compound & space group & system & functional & remark & result \\
\hline
CH3CH2CH2CH on Ru(10-15) & - & - & r2SCAN+rVV10//rev-vdW-DF2 & the same calculation in rev-vdW-DF2 missed its lab check & formation energy w.r.t. CH4(g) + H2(g) 2.07 eV \\
ZnInGaO4 & R3m & Nb on In's site, ordered model, charge +2, no free-carrier scattering, 1e20 defects/cm³, averaged over directions & HSE06 (partly with r2SCAN force constants) + T-matrix and Boltzmann transport & the same calculation in r2SCAN missed its lab check on dopants that give free carriers; the defect's scattering is probably a little low; the change in the bonds probably reaches beyond the atoms calculated; the real, disordered material conducts heat much less well; probably a little high, from the phonon mesh & relative reduction in κph (300 K) 20 %; extra thermal resistivity at T = 300 K 10 m K/kW \\
monoclinic HfO2 & P21/c & Zr on Hf's site next to interstitial O, charge +2, atom: Zr with 7 O at 2.05 to 2.41 Å, part of the defect & r2SCAN meta-GGA & - & ground-state q_Bader(Zr) 2.66 e \\
hydroxylated α-cristobalite SiO2(101) (single silanols, 4.9 OH/nm²) & - & surface O atom (bonded to H and Si, and to Ta of the adsorbate; level with the adsorbate-free surface's top heavy atom) beside the adsorbed product of the step O-TaCl4* + AlMe3 → O-TaMeCl3* + AlMe2Cl (earlier: TaCl5 binds at O-H and loses Cl as HCl), adsorbed at an areal density of 0.61/nm² & HSE06 ΔSCF on r2SCAN+rVV10 geometries & its lab check passed, but had no case like this; the product may have lower forms & O 1s XPS binding energy referred to the vacuum level of the surface before adsorption and calibrated to a single measured peak 539.14 eV; EB(O 1s) − EB(substrate O 1s) 1.19 eV \\